Calculated properties

| compound | symmetry | system | theory | average nearest-neighbour interatomic distance [Å] | geometric slab thickness excluding atomic radii [Å] | shortest interatomic contact [Å] |
|---|---|---|---|---|---|---|
| Ta3Mo4 | R-3m | (0001) surface, 19.5 Å film | DFT-r2SCAN | 2.692 | 18.19 | 2.560 |